DFT results

Y<sub>2</sub>Ge<sub>5</sub> [No. 59] by DFT-r2SCAN => enthalpy of formation -0.55 eV/atom